According to PBE, V$_{6}$Fe$_{4}$Al$_{2}$B (Fd$\bar{3}$m) has a largest on-site spin moment of 0.000 μ_B.
At the PBE level, Ni$_{4}$AgAuSn$_{2}$ (P4/mmm) (biaxially strained by +1.5% in the (001) plane, cell otherwise fixed) shows a density of states N(E) averaged over approximately E$_{F}$ ± 0.2 eV of 0.586 states/eV per atom, an E(ε) − E(0) of 5.510 meV/atom and an average of the two in-plane principal stresses (tension taken as positive) of 3.894 GPa.
At the PET-OMAD-S (machine-learned potential) level, NbW$_{3}$ (R$\bar{3}$m) shows a volume per atom of 16.6 A^3/atom.
According to r²SCAN, WMoO$_{5}$ (I4mm) (5 GPa) has a density of states N(E) averaged over approximately E$_{F}$ ± 0.2 eV of 0.366 states/eV per atom.